[transition-state theory on r2SCAN+rVV10] bare Cu(111), tetrakis(tert-butoxo)hafnium adsorbed on a full inhibitor layer of 3-hexyne (bound by hexyne → C6H9* + ½ H2; 2.7 per nm²), less one molecule per cell,, 1.48 nm² cell, gas at 10 Pa (remark: not checked against measurements; with estimated vibrations): log10(equilibrium coverage) of the molecularly adsorbed species at 250 °C, as a fraction of sites and with reactions neglected = -7.8
[harmonic transition-state theory on optB88-vdW//rev-vdW-DF2] the reaction NiCl2* + SiH3* → NiCl* + SiH3Cl* on Ni/Si-terminated NiSi(111) (remark: the same calculation in rev-vdW-DF2 missed its lab check on barriers; a lower minimum lies just before the saddle; further bonds break past the saddle): base-10 logarithm of the per-site forward rate constant in s⁻¹ at 200 °C and unit coverages = 7.7, base-10 logarithm of the per-site forward rate constant in s⁻¹ at 300 °C and unit coverages = 8.6, base-10 logarithm of the per-site forward rate constant in s⁻¹ at 400 °C and unit coverages = 9.1
[rev-vdW-DF2] elementary step Nb(CH3)3* + * → Nb(CH3)2* + CH3* on Si-terminated NbSi2(10-12) (remark: this method missed its lab check; the surface itself rearranges; an earlier saddle may be higher; only an estimate, as no saddle converged): transition-state energy relative to the adsorbed reactant = 0.22 eV
[PBEsol ΔSCF on r2SCAN+rVV10 geometries] uncovered (110) face of tungsten, surface W atom (bonded to 10 W, and to 2 C of the adsorbate; 0.1 Å below the adsorbate-free surface's top heavy atom) beside intact adsorbed Mo(CO)6, θ = 0.88 nm⁻² (remark: its lab check passed, but had no case like this; at best metastable, as a reacted form is lower): W 4f7/2 BE (vs. EF, one-point calibration to experiment) = 30.98 eV, W 4f7/2 CLS relative to the substrate component = -0.41 eV
[r2SCAN+rVV10//rev-vdW-DF2] Mo(cyclo[CCHCHCHCHCH]) adsorbed on Mo(321) precovered with 7.2 C per nm², simulation cell of 1.11 nm² in the surface plane (remark: the same calculation in rev-vdW-DF2 missed its lab check on clean surfaces; the surface itself rearranges; the layer rearranges into a higher form than its reference, and a lower one may exist): ΔEf (vs. Mo(s), CH4(g), H2(g)) = 5.19 eV, coverage-induced change in adsorption energy from the clean surface (positive if weaker) = -0.13 eV
[HSE06 on r2SCAN geometries] a-InGaZnO4 (cooling rate 3 K/ps), Zn atom (bonded to 4 O; to 5 O without the defect; 3.60 Å from the defect) at interstitial H (charge -1; as a hydroxyl; nearest metals Ga at 2.4 Å, In at 2.6 Å, Ga at 2.7 Å, Ga at 2.9 Å and Zn at 3.1 Å) (remark: such values missed their lab check; a learned potential made the glass; metals trap two of the electrons, and in HSE06 such forms are almost never as stable as charge +1): ⁶⁷Zn quadrupole coupling constant (C_Q) = 22.6 MHz
[r2SCAN+rVV10] amorphous SiO2 with 4.1 OH per nm², Si atom (in a molecule with no bond to the surface; bonded to C and 3 Cl) of intact adsorbed Si(nPr)Cl3, coverage 0.69 per nm² (remark: one small patch, and a learned potential made the glass; the surface is metastable, as it has a lower form): Si-C bond distance = 1.84 angstrom, minimum Si–Cl bond length = 2.02 angstrom, largest bond length d(Si–Cl) = 2.06 angstrom, vertical distance above the highest heavy atom of the adsorbate-free surface = 0.7 angstrom
[one-shot HSE06 on r2SCAN+rVV10 orbitals and geometries] (10-10) slab in vacuum with 3 cation layers cleaved from bulk wurtzite AlN (space group P6_3mc), zero adsorbate coverage (remark: not checked against measurements; it may have no barrier to the lower form; only metastable; the k-mesh can miss a band edge): Eea relative to the bulk conduction-band edge (mean of both sides) = 1.29 eV
[HSE06 on r2SCAN geometries] InGaZnO4 (R3m) with Hf on 11.1% of the In sites (1.4×10²¹ cm⁻³), crystal with Ga and Zn in separate layers, periodic array of neutral dopants, at the undoped r2SCAN lattice, site symmetry m, no spin-orbit coupling (remark: not checked against measurements; another form is close in energy, and other methods may prefer it): M_rms·V_cell for dopant scattering of electrons (q = 0.73 Å⁻¹, states 1.51 eV from Ec) = 43 eV Å³
[RPBE + defect scattering theory] Al2La in No. 227, La_i, after kicking one aluminum atom out of its site (remark: not checked against measurements; less reliable, as a host atom has left its site): residual resistivity per atomic percent in the dilute limit = 76.3 μΩ cm per at.%
[scalar-relativistic r2SCAN] an isolated pair of neutral Br and Nb atoms, lowest electronic state found, spin-unrestricted: number of excess majority-spin electrons at a distance of 2 Å = 4, number of excess majority-spin electrons at a distance of 2.2 Å = 4
[r2SCAN-D4//ωB97X-D3(BJ)] gas-phase dissociation BMe(OtBu) → BMe + OtBu (remark: not checked against measurements): bond dissociation energy at 0 K = 4.96 eV
[DFT (PBEsol)] hydroxylated α-Al2O3(0001), with 15.3 bridging OH per nm², band of the bend of CH bonded to two C and Hf (mixed with the C-C stretch of CH bonded to two C and Hf; the 4th highest in wavenumber of 8 such; 3 modes per cell) at the reacting site after the step O-H* + Hf(MeCp)2Me(OMe) → O-Hf(MeCp)2(OMe)* + CH4, 1.4 nm² cell (remark: such values missed their lab check in r2SCAN+rVV10; the product may have lower forms): intensity-weighted mean harmonic frequency = 1037 1/cm
[DFT-LDA] antipolar Pbca phase of ZrO2 with 6.25% Ge substitution on the cation sublattice, cell and ions relaxed to zero stress, single Zr30Ge2O64 SQS cell (remark: not checked against measurements): shortest axis of the pseudocubic unit cell = 4.980 angstrom, intermediate axis length of the pseudocubic unit cell = 5.016 angstrom, length of the longest pseudocubic cell edge = 5.180 angstrom
[r2SCAN+rVV10] bare Si(100), with buckled dimers (p(2×2)), reaction MoCl5 → MoCl4* + Cl* (dissociative adsorption), 1.18 nm² cell (remark: not checked against measurements; an electron probably moves on adsorption; the surface has already gained unpaired spins): precursor-state adsorption energy before reaction (negative = bound) = -4.56 eV
[DFT (PBEsol)] a-Ir65P35, formed by rapid cooling of the melt (remark: a learned potential made the glass): volumetric mass density = 14.9 g/cm^3
[r2SCAN+rVV10] a-TiSi2O6, one H2 molecule, most favorable site in one cell, center to nearest glass atom 2.84 Å before insertion, shortest contact after insertion 2.82 Å for H–O (remark: not checked against measurements; a learned potential made the glass; bonds of the glass change; counted from a lower form of the glass): incorporation energy relative to the isolated gas species (negative if bound) = -0.14 eV, zero-point correction to the dissolution energy = 0.05 eV
[r2SCAN with semicore states] amorphous indium gallium zinc oxide with an atomic ratio of In:Ga:Zn = 1:1:4, O atom (bonded to 2 In, 1 Ga and 1 Zn at 1.91 to 2.20 Å), defect-free, melt-quenched sample 3 (remark: such values missed their lab check; a learned potential made the glass): NQCC C_Q for ¹⁷O = 1.67 MHz
[PBE0-D3(BJ)//ωB97X-D3(BJ)] gas-phase dissociative electron attachment e⁻ + WO2(NMe2)2 → WO2(NMe2)⁻ + NMe2 (remark: not checked against measurements): minimum energy thermochemically required for the reaction at 0 K = 2.15 eV
[harmonic transition-state theory on optB88-vdW//rev-vdW-DF2] elementary step SiCl3I* + * → SiCl3* + I* on TaSi2(10-12) with Si termination (remark: the same calculation in rev-vdW-DF2 missed its lab check on barriers; the surface itself rearranges): log10 of the reverse rate constant in s⁻¹ at 300 °C, per site at unit coverages = -1.7
[transition-state theory on optB88-vdW//r2SCAN+rVV10] clean (0001) facet of Ru, reaction SiMe3(NHSiMe3) → SiMe3* + NHSiMe3* (SiMe3(NHSiMe3) = hexamethyldisilazane), 1.01 nm² periodic slab, gas held at 10 Pa (remark: r2SCAN+rVV10 missed its lab check on sticking probabilities; from a constrained structure, not a true saddle; with estimated vibrations): log10 of the first-order rate constant for reaction of the adsorbed species, in s⁻¹, at 250 °C = 6.2
[PBE0-D3(BJ)//ωB97X-D3(BJ)] gaseous ZnEt2(thf), name: diethyl(tetrahydrofuran)zinc (remark: not checked against measurements; the ion is at best metastable; a dipole-bound anion wouldn't show in this basis): AEA to a weakly bound anionic complex of fragments = -0.41 eV
[HSE06 on r2SCAN geometries] amorphous indium gallium zinc oxide with an atomic ratio of In:Ga:Zn = 1:1:2, interstitial H (charge 0; as H on metal; nearest metals Zn at 1.7 Å, In at 1.8 Å, Zn at 2.7 Å, Ga at 3.3 Å and In at 3.4 Å) (remark: not checked against measurements; a learned potential made the glass; the structure isn't a minimum in HSE06; this form is never the stable one in HSE06): standard deviation of the full EPR spectrum due to In, Ga and H hyperfine splittings = 32.7 mT, rms width of the whole ESR spectrum from In, Ga and H hyperfine coupling with the dominant nucleus omitted = 20.5 mT, participation ratio P of the spin distribution (~160-atom cell, whole cell = 1) = 0.050
[LC-ωPBE-D3(BJ)/SMD//B3LYP-D4] wet-etch step in which aqueous F⁻ with NH4⁺ cleaves the Si-Si bond of Si(SiH3)2(OH)-SiH3 (cluster model of Si), explicit solvation by 3 extra waters, 1 molar etchant in preassociated form, associative channel (remark: this method missed its lab check; the change with temperature is unreliable): base-10 logarithm of the per-bond Eyring rate in s⁻¹ at 80 °C and a pre-associated etchant concentration of 1 mol L⁻¹ = -1.6
[rev-vdW-DF2] reaction HCl* → Cl* + H* on Al/Ni-terminated NiAl(110) precovered with 8.5 Cl per nm², simulation cell of 0.94 nm² in the surface plane (remark: not checked against measurements): surface reaction energy ΔE, each adsorbate in its own cell = 0.21 eV
[PBE0-D3(BJ)//ωB97X-D3(BJ)] gas-phase dipolar dissociation e⁻ + Pt(CO)3(PH3) → Pt(CO)2(PH3)⁻ + CO⁺ + e⁻ (remark: not checked against measurements): minimum energy thermochemically required for the reaction at 0 K = 13.97 eV
[ωB97M-V//ωB97X-D3(BJ)] gas-phase dissociative ionization e⁻ + Si(nBu)F3 → Si(nBu)F2⁺ + F + 2 e⁻ (remark: not checked against measurements): minimum energy thermochemically required for the reaction at 0 K = 13.91 eV
[r2SCAN-D4/SMD//B3LYP-D4 with no outer waters] formation of [Mn(NH3)5(H2O)]²⁺ from [Mn(NH3)4(H2O)2]²⁺ and NH3 in aqueous solution with release of H2O (remark: the same calculation in ωB97M-V/SMD missed its lab check; the method's mean absolute error on like measurements is 8.8 log units): binding constant expressed as log10 K at 25 °C = 2.4
[ωB97X-D3(BJ)] gaseous CoCp(PH3), name: (cyclopentadienyl)(phosphine)cobalt: ZPE = 3.045 eV
[PBE0-D3(BJ) on r2SCAN+rVV10 geometries] a-In2O3, reaction In-O + HF → In-F + H-O of one molecule with one In-O bond, for one representative 2.14 Å In–O bond, attacked In coordinated by 6 O, leaving O by 3 In, at 100° and 118° to the breaking bond (remark: a learned potential made the glass): computed Eg (Γ point, unreacted cell without the molecule) = 2.84 eV
[DFT-LDA] wurtzite GaN containing 16.7 at.% lutetium relative to total cations, (0001) epitaxial film, -3% biaxial strain, alloy modeled by one Ga40Lu8N48 SQS (remark: not checked against measurements): electromechanical coupling coefficient k_t² = 1.0 %
[r2SCAN (VASP)] Ag in No. 225, phosphorus replacing silver at the intrinsic stacking fault on the (111) plane (remark: this method missed its lab check): change in fault energy per 1% of sites, estimated for a dilute random solid solution = -3.1 mJ/m²